formula, space group, system, method, remark, result
ScRuFe2O6, R3, +2.25% shear strain between [0001] and [11-20], DFT-PBEsol, -, mean NN distance 1.946 angstrom; distance from oxygen to the closest atom in its first coordination shell 1.893 angstrom; longest O–neighbour distance in the first coordination sphere 2.214 angstrom
HfZrGe2Si2, "C2, no. 5", constrained to the ZrTiGe2Si2 lattice, DFT-PBE, -, mean density of states in a window of roughly ±0.2 eV centred on EF 0.306 states/eV per atom
PZT 50/50, "P4mm, no. 99", -2.4% (001) biaxial strain, PET-OMat-S (machine-learned potential), -, lowest Γ-point phonon frequency excluding acoustic modes (imaginary reported as negative) 32.05 cm^-1
VHf3C2N2, "P3m1, no. 156", constrained to the Nb3VC2N2 lattice, DFT-PBEsol, -, mean NN distance 2.170 angstrom; average of the 6 shortest interatomic distances from the Hf site 2.231 angstrom
Pt-Cu-Al compound Pt3CuAl4, "R3, no. 146", -, PET-OMat-S (machine-learned potential), without LO-TO splitting, ω_max(Γ) 341 cm^-1
hafnium zirconium molybdenum nitride HfZrMo2N4, "Pmm2, no. 25", -1% (001) biaxial strain, DFT-r2SCAN, -, volume per atom 11 A^3/atom
copper bismuth vanadium oxide CuBiV2O7, "C2, no. 5", -, DFT-PBEsol, -, formation energy per atom -1.9 eV/atom
ZrOSe, "I-4m2, no. 119", -, DFT-PBE, doubtful: it includes the strain energy of another functional's geometry, formation energy per atom -1.6 eV/atom
LaAlO3, Imma, +1% uniaxial strain along [001], DFT-PBEsol, -, strain energy 0.984 meV/atom; uniaxial normal stress (compression negative) 3.152 GPa
nickel silver bismuth antimonide Ni6Ag2BiSb, "Pmm2, no. 25", -, DFT-r2SCAN, -, mean density of states in a window of roughly ±0.2 eV centred on EF 0.710 states/eV per atom
calcium hafnium arsenide CaHfAs2, "R-3m, no. 166", +0.5% (0001) biaxial strain, DFT-PBEsol, -, lattice parameter a 3.907 angstrom; lattice parameter c 20.09 angstrom; density ρ 6.912 g/cm3; mean NN distance 2.762 angstrom; distance from calcium to the closest atom in its first coordination shell 2.911 angstrom; longest Ca–neighbour distance in the first coordination sphere 2.911 angstrom
strontium manganese iridium oxide SrMn3Ir4O12, "Im-3, no. 204", -, PBE+U, -, lattice parameter a 7.673 angstrom
cobalt palladium nickel germanide CoPd2NiGe4, "Pm, no. 6", -, SevenNet-0 (machine-learned potential), doubtful: it relaxed to a cell whose proportions differ from the given one's by over 8%, "shear modulus (VRH average) 24.86 GPa; Young's modulus E in the Hill approximation 68.66 GPa; polycrystalline Poisson's ratio ν (Hill average) 0.381; longitudinal wave velocity of the polycrystalline aggregate 3.877 km s⁻¹; speed of sound (shear waves, polycrystal) 1.700 km s⁻¹; Debye temperature from elastic constants 231.8 K"
HfSiC2, "P6_3mc, no. 186", "(0001) biaxial strain, ε∥ = +1.6%, ε⊥ = 0", DFT-PBEsol, doubtful, strain energy 7.783 meV/atom
hafnium niobium oxide HfNbO4, "I4_1/amd, no. 141", -, DFT-PBE, -, volume per atom 11 A^3/atom
CuBiSeO, "P4/nmm, no. 129", "+1.6% strain along [100], no Poisson relaxation", PET-MAD-S 1.6 (machine-learned potential), -, strain energy 1.780 meV/atom; uniaxial normal stress (compression negative) 2.023 GPa